Calculated properties

We ran DFT-r2SCAN on the (11-20) surface of AgNiS2 in P63/mmc (5.0 Å film) and found that its surface energy is 0.56 J/m2.